[r2SCAN+rVV10 on rescaled r2SCAN geometries] IrSi (Pnma), fluorine trapped by the silicon vacancy, F next to 4 Ir (remark: not checked against measurements): binding energy of interstitial fluorine to the vacancy excluding ZPE (positive for attraction) = 2.29 eV, trapping energy of interstitial fluorine at the vacancy (positive if trapping is favourable, including r2SCAN zero-point energy) = 2.32 eV